When orthorhombic Au5Ca6P (space group Cmmm) is calculated with DFT-r2SCAN, the formation energy is -0.9 eV/atom.

We ran DFT-r2SCAN on monoclinic AuInPd6 (space group C2/m) and found that its interband ε2 (3 eV) is 10 and its interband ε2 (5 eV) is 5.3.

When ThCr2Si2-type BaRu2As2 (space group I4/mmm) is calculated with DFT-r2SCAN, the field gradient Vzz (Ba) is -11.8 ×10²¹ V/m², the field gradient's asymmetry (Ba) is 0.00, the quadrupole coupling size (Ba) is 67.3 MHz, the highest NQR line (Ba) is 33.7 MHz, the field gradient Vzz (Ru) is 4.39 ×10²¹ V/m² and the field gradient's asymmetry (Ru) is 0.00.

We ran r²SCAN+rVV10 on orthorhombic As2Br2Rb5 (space group Cmce) and found that its electron density of states mass is 3.2 m_e, its effective density of conduction states at 300 K is 1.5e+20 per cm³, its distance to the next conduction band of its spin is 1.11 eV, its hole mass is 33 m_e, its hole density of states mass is 12 m_e and its effective density of valence states at 300 K is 1e+21 per cm³.

When trigonal C2Ge2NbTi3 (space group P3m1) is calculated with DFT-r2SCAN, the volume is 14 Å³/atom.

When triclinic C15H10O2 (space group P-1) is calculated with r²SCAN+rVV10, the electron density of states mass is 9.1 m_e, the effective density of conduction states at 300 K is 6.9e+20 per cm³, the distance to the next conduction band is 0.04 eV, the hole mass is 17 m_e, the hole density of states mass is 13 m_e and the effective density of valence states at 300 K is 1.2e+21 per cm³.

We ran r²SCAN+rVV10 on KNaSnS3 (space group Cmcm) and found that its band centre from the valence band top (filled shells, S 3p) is -1.81 eV.

When rhombohedral MgS2Sc (space group R-3m) is calculated with DFT-r2SCAN, the plasma frequency is 4.01 eV, the rms Fermi velocity is 5.06 ×10⁵ m/s, the resistivity times mean free path is 16.0 ×10⁻¹⁶ Ω m², the lowest plasma frequency is 2.68 eV, the highest plasma frequency is 4.53 eV and the resistivity times mean free path along best axis is 12.6 ×10⁻¹⁶ Ω m².

When β-CrO4Sr2 (space group Pna21) is calculated with r²SCAN+U shifted to the HSE06 gap, the refractive index at 589 nm (along a) is 1.95, the refractive index at 589 nm (along b) is 1.94 and the refractive index at 589 nm (along c) is 1.94.

When trigonal Nb6S8Zn (space group P-3) is calculated with DFT-r2SCAN, the unscreened plasma energy of free electrons is 2.45 eV, the least unscreened plasma energy over polarisations is 1.44 eV, the lowest plasmon is 21.42 eV, the sunlight absorbed by an opaque piece is 56 %, the daylight through a 10 nm film is 28 % and the width of hyperbolic range is 0.13 eV.

We ran r²SCAN+U on tetragonal Mo2NpO6 (space group P42/mnm) and found that its electrons per atom (filled shells, Np 6d) is 1.5, its band centre from the Fermi level (filled shells, Np 6d) is -5.34 eV, its electrons per atom (filled shells, Np 5f) is 3.7, its band centre from the Fermi level (filled shells, Np 5f) is -2.02 eV, its electrons per atom (filled shells, Mo 4d) is 3.8 and its band centre from the Fermi level (filled shells, Mo 4d) is -3.85 eV.

When monoclinic C8H16N2O6 (space group P21/c) is calculated with r²SCAN+rVV10, the mean Bader basin volume (C) is 7.8 Å³, the mean Bader basin volume (H) is 3.8 Å³, the mean Bader basin volume (O) is 17.4 Å³ and the mean Bader basin volume (N) is 10.6 Å³.

We ran r²SCAN+rVV10 on orthorhombic Ba2GaS5Sn (space group Cmc21) and found that its bulk modulus is 48 GPa.

We ran DFT-r2SCAN on tetragonal BiMg4Pd15 (space group P4/mmm) and found that its interband ε2 (0.5 eV) is 104, its interband ε2 (0.75 eV) is 56, its interband ε2 (1 eV) is 36, its interband ε2 (1.25 eV) is 27, its interband ε2 (1.5 eV) is 24 and its interband ε2 (2 eV) is 22.

We ran DFT-HSE06 on SiNCl (space group Pca21) and found that its computed band gap is 7.0 eV.

When hexagonal As2PtY2 (space group P63mc) is calculated with DFT-r2SCAN, the electrons per atom (filled shells, As 4p) is 3.9 and the band centre from the Fermi level (filled shells, As 4p) is -3.25 eV.

We ran DFT-r2SCAN on ScCrRh14 (space group P4/mmm) and found that its electrons per atom (filled shells, Sc 3d) is 1.8, its band centre from the Fermi level (filled shells, Sc 3d) is -2.69 eV, its electrons per atom (filled shells, Cr 3d) is 4.8, its band centre from the Fermi level (filled shells, Cr 3d) is -2.16 eV, its electrons per atom (filled shells, Rh 4d) is 8.2 and its band centre from the Fermi level (filled shells, Rh 4d) is -2.98 eV.

We ran DFT-r2SCAN on rhombohedral Cr2S3 (space group R-3) and found that its magnetic moment is 0.0 μB/atom.

When cubic AgCaCuIn (space group F-43m) is calculated with DFT-r2SCAN, the electrons per atom (filled shells, In 5p) is 3.1 and the band centre from the Fermi level (filled shells, In 5p) is -2.23 eV.

We ran DFT-r2SCAN on V6W5Al (space group Immm) and found that its interband ε2 (3 eV) is 23 and its interband ε2 (5 eV) is 18.

When CaGeO3 (space group R-3) is calculated with DFT-r2SCAN, the electron effective mass is 0.44 m_e.

We ran DFT-r2SCAN on monoclinic Nb2PtS5 (space group C2/m) and found that its resistivity times mean free path along worst axis is 488 ×10⁻¹⁶ Ω m².

When cubic AlCu2Mg3 (space group Fd-3m) is calculated with DFT-r2SCAN, the elastic constant (C11) is 155 GPa, the elastic constant (C12) is 32.1 GPa and the elastic constant (C44) is 43.3 GPa.

We ran DFT-r2SCAN on CuGeO3 (space group R-3) and found that its elastic constant (C11) is 112 GPa, its elastic constant (C12) is 64.3 GPa, its elastic constant (C13) is 48.4 GPa, its elastic constant (C33) is 121 GPa, its elastic constant (C44) is 28.4 GPa and its elastic constant (C14) is 12.3 GPa.